Computed values

Calculations on monoclinic Ag1 B1 Te2 in C2/m with PET-MAD-S 1.6 (machine-learned potential) yield a bulk modulus B0 of 35 GPa. With DFT-PBEsol, we obtain for tetragonal lanthanum silver molybdenum oxide LaAgMo₂O₈ in I4̄ (pressurized to 10 GPa) a volume per atom of 12.3 Å3/atom. Calculations on rhombohedral aluminum gallium zinc oxide AlGaZnO₄ in R3m with DFT-PBEsol yield a lowest Γ-point phonon frequency excluding acoustic modes (imaginary reported as negative) of 103.6 1/cm, a direction-averaged optical dielectric constant of 4.000, an orientationally averaged refractive index in the long-wavelength limit of 2.000 and a double refraction (ne − no) of 0.036. With DFT (r2SCAN), we obtain for cubic potassium tantalum fluoride KTaF₆ in Fm3̄m (remark: doubtful) a CBM effective mass of 8.00 m₀. Calculations on orthorhombic zinc cadmium mercury selenide ZnCd₂HgSe₄ in Pmm2 with PBEsol+U yield a theoretical Eg^dir of 0.188 eV. With DFT-PBEsol, we obtain for monoclinic barium strontium calcium selenide BaSr₂CaSe₄ in P2/m (uniaxial strain ∥ [100]: -2%) a lowest Γ-point phonon frequency excluding acoustic modes (imaginary reported as negative) of 60.92 1/cm. Calculations on orthorhombic intermetallic BaZnAuGa₂ in Imm2 (using the BaMgAuGa₂ cell parameters) with DFT (r2SCAN) yield an electron-phonon coupling strength λ of 1.004 and an electron mean free path at 300 K of 3.696 nm. Calculations on orthorhombic intermetallic Fe₂NiPd in Cmmm (using the Fe₂PtPd cell parameters) with DFT-PBEsol yield an average nearest-neighbor distance ⟨dNN⟩ of 2.650 angstrom and a Ni-site bond length averaged over the 12 nearest neighbours of 2.659 angstrom. With hybrid DFT (HSE06), we obtain for cubic barium strontium gold arsenide BaSrAuAs in F4̄3m (using the BaSrAuSb cell parameters) a theoretical Eg^dir of 1.333 eV. Calculations on L12 NbRu₃ (-0.8% (111) biaxial strain) with r2SCAN+rVV10 yield a volume per atom of 14.4 Å3/atom. With optB88-vdW, we obtain for orthorhombic Nb in Fddd (+1.5% (010) biaxial strain) (remark: without LO-TO splitting) an ω_max(Γ) of 213 1/cm. Calculations on Co9Ni2Ir in P-62m with PBEsol+DMFT yield a largest long-lived d-shell local moment in the paramagnetic state of 0.858 μ_B, a maximum instantaneous local moment of a d shell of 1.656 μ_B and a quasiparticle mass enhancement factor m*/mb of 2.075. Calculations on rhombohedral Br1 Ca1 P1 Sr1 in R3m with DFT-PBEsol yield a directionally averaged hole effective mass (harmonic mean) of 0.673 m₀, a Hill shear modulus of 21.31 GPa, a polycrystalline Young's modulus (Hill) of 53.20 GPa, a stiffness matrix element C11 of 71.58 GPa and a stiffness matrix element C12 of 21.74 GPa. With DFT (r2SCAN), we obtain for AuInSn2 in P4/mmm a lattice constant a of 3.409 angstrom, a lattice parameter c of 8.394 angstrom, a density of 9.346 g/cm³ and an average nearest-neighbor distance ⟨dNN⟩ of 3.100 angstrom. Calculations on tetragonal rubidium potassium sulfide Rb₃KS₂ in P4̄m2 with DFT-PBEsol yield a directionally averaged hole effective mass (harmonic mean) of 2.487 m₀, a Hill shear modulus of 8.22 GPa, a polycrystalline Young's modulus (Hill) of 21.42 GPa, a stiffness matrix element C11 of 28.69 GPa and a stiffness matrix element C12 of 14.73 GPa. Calculations on Ta5Ag in P2/m with HSEsol yield a DOS near EF (about ±0.4 eV) of 0.782 states/eV per atom.